Calculated properties

Formula & Symmetry & Theory & Result & experiment \\
\hline
BaCa(CO3)2 & C2/c & r²SCAN shifted to the HSE06 gap & refractive index in the long-wavelength limit 1.65; electronic dielectric constant 2.71; 589 nm refractive index 1.66; Δn(λ → ∞) 0.157; Δn at 589 nm 0.164; constringence 66 & BaCa(CO3)2 (alstonite): refractive index = 1.671 (single crystal, at 589 nm, middle principal value, natural crystal, Alston) \\
LiCa2C3H & P4/mbm & r²SCAN shifted to the HSE06 gap & refractive index in the long-wavelength limit 2.52; electronic dielectric constant 6.33; 589 nm refractive index 2.83; Δn(λ → ∞) 0.342; Δn at 589 nm 0.495; photon energy hν at the 1 per micron onset of direct absorption 2.37 eV & - \\
RbLi3U4S12 & Im-3 & r²SCAN shifted to the HSE06 gap & refractive index in the long-wavelength limit 2.66; electronic dielectric constant 7.07; 589 nm refractive index 3.06; photon energy hν at the 1 per micron onset of direct absorption 2.52 eV; computed absorption onset energy minus bandgap 0.31 eV; photon energy hν at the 10 per micron onset of direct absorption 2.57 eV & - \\
C4H9Li2MoNO9 & C2/m & r²SCAN+U+rVV10 shifted to the HSE06 gap & refractive index in the long-wavelength limit 1.74; electronic dielectric constant 3.01; 589 nm refractive index 1.76; Δn(λ → ∞) 0.083; Δn at 589 nm 0.092; constringence 35 & - \\
NH4VBP2O8(OH) & P2_1/c & r²SCAN+U shifted to the HSE06 gap & refractive index in the long-wavelength limit 1.61; electronic dielectric constant 2.58; 589 nm refractive index 1.62; Δn(λ → ∞) 0.034; Δn at 589 nm 0.039; constringence 59 & - \\
Tl3La2BiSe6 & C2/m & r²SCAN shifted to the HSE06 gap + SOC & refractive index in the long-wavelength limit 3.14; electronic dielectric constant 9.85; 589 nm refractive index 4.03; Δn(λ → ∞) 0.049; Δn at 589 nm 0.057; photon energy hν at the 1 per micron onset of direct absorption 1.72 eV & - \\
CuFeI2Cl2 & P1 & r²SCAN+U+rVV10 shifted to the HSE06 gap & refractive index in the long-wavelength limit 2.30; electronic dielectric constant 5.31; 589 nm refractive index 3.19; Δn(λ → ∞) 0.261; Δn at 589 nm 1.134; photon energy hν at the 1 per micron onset of direct absorption 1.95 eV & - \\
C29H33BNO2P & P1 & r²SCAN+rVV10 shifted to the HSE06 gap & refractive index in the long-wavelength limit 1.74; electronic dielectric constant 3.04; 589 nm refractive index 1.78; Δn(λ → ∞) 0.124; Δn at 589 nm 0.138; constringence 25 & - \\